Calculated properties

AuSbSSe in R3m, P = 3 GPa by HSE06@PBE -> theoretical min. direct gap 1.951 eV
ordered Si<sub>0.5</sub>Ge<sub>0.5</sub> in P3m1, [0001] axis strained by +1.5%, remaining dimensions unchanged by PW91 -> strain energy 2.695 meV/atom, σ<sub>uniaxial</sub> (tensile > 0) 2.570 GPa
SrHgF<sub>3</sub> in R3c by BLYP -> mean density of states in a window of roughly ±0.2 eV centred on E<sub>F</sub> 0.386 states/eV per atom
TaMo3S6Se2 in Pm, +2% biaxial strain in the (001) plane by PBE+D3(BJ) -> average volume per atom 19 Å3/atom